First-principles data

formula, symmetry, functional, remark, result
LuSbO4, C2/c, GGA-PBEsol, doubtful: two programs disagree under PBEsol, mh* (harmonic average over directions) 3.126 m_e
BaAu₂O₂, "I4₁/amd, No. 141", r²SCAN, -, mh* (harmonic average over directions) 0.471 m_e
Cu₂InScSe₃S, "P1, No. 1", GGA-PBEsol, -, mh* (harmonic average over directions) 1.658 m_e; polycrystalline shear modulus in the Voigt-Reuss-Hill approximation 14.86 GPa; aggregate Young's modulus Y (VRH) 41.46 GPa; Poisson's ratio from the Hill-averaged bulk and shear moduli 0.395; vL (polycrystal) 4.125 km/s
B7As2Sb5, R3m, r²SCAN, -, mh* (harmonic average over directions) 0.213 m_e
Pb6CdTe7, I4/mmm, GGA-PBEsol, -, mh* (harmonic average over directions) 0.180 m_e; polycrystalline shear modulus in the Voigt-Reuss-Hill approximation 25.66 GPa; aggregate Young's modulus Y (VRH) 64.67 GPa; C11 77.63 GPa; C12 47.89 GPa
LiTaSe₃, "R3c, No. 161", EV93, -, mh* (harmonic average over directions) 0.534 m_e
K2TeI6, Fm-3m, LDA, doubtful, mh* (harmonic average over directions) 0.800 m_e
ordered LiNbSe₁.₅S₀.₅, "P3m1, No. 156", GGA-PBEsol, -, mh* (harmonic average over directions) 0.655 m_e; polycrystalline shear modulus in the Voigt-Reuss-Hill approximation 53.59 GPa; aggregate Young's modulus Y (VRH) 130.3 GPa; C11 171.9 GPa; C12 44.43 GPa
LuTaO₄ (lutetium orthotantalate), "Cmc2₁, No. 36", LDA, -, mh* (harmonic average over directions) 1.781 m_e
Sc₄La₃BiO₁₂, "P1, No. 1", GGA-PBEsol, -, mh* (harmonic average over directions) 3.294 m_e; polycrystalline shear modulus in the Voigt-Reuss-Hill approximation 70.70 GPa; aggregate Young's modulus Y (VRH) 179.7 GPa; ω_max(Γ) of the simulation cell 683.2 cm-1; mixing enthalpy with respect to Cc ScBiO₃ and Cc ScLaO₃ 5.822 meV atom⁻¹; Poisson's ratio from the Hill-averaged bulk and shear moduli 0.271
LaH₂I, "P3̄m1, No. 164", rVV10, doubtful: two programs disagree under rVV10, mh* (harmonic average over directions) 2.720 m_e
SrMgS₂O₈, "R3̄, No. 148", r²SCAN, doubtful, mh* (harmonic average over directions) 3.200 m_e
Zn₃InAlSe₅S, "R3, No. 146", GGA-PBEsol, -, mh* (harmonic average over directions) 0.405 m_e; polycrystalline shear modulus in the Voigt-Reuss-Hill approximation 23.93 GPa; aggregate Young's modulus Y (VRH) 61.21 GPa; C11 75.80 GPa; C12 32.64 GPa; C13 24.16 GPa
PbHg₂ZnTe₄, "Pmm2, No. 25", r²SCAN+rVV10+SOC, doubtful: the gap is so narrow that the bands may be inverted, mh* (harmonic average over directions) 0.621 m_e
Ca2SnS3, Immm, r²SCAN, doubtful: the cell's symmetry or starting geometry may have kept it from a lower structure, mh* (harmonic average over directions) 0.295 m_e
YCuSe₂, "C2/m, No. 12", LDA, -, mh* (harmonic average over directions) 0.351 m_e